Calculations on triclinic Ag4AlGa3Te8 (#1) with r2SCAN-L (remark: doubtful: it includes the strain energy of another functional's geometry) yield an energy relative to the composition-weighted average of AgGaTe2 and AgAlTe2 in their P21/c forms of 0.545 meV per atom.

Calculations on monoclinic Ag2AlGaTe4 (#4) with HSE12 (remark: doubtful: it includes the strain energy of another functional's geometry) yield an energy relative to the composition-weighted average of AgGaTe2 and AgAlTe2 in their P21/c forms of 0.884 meV per atom.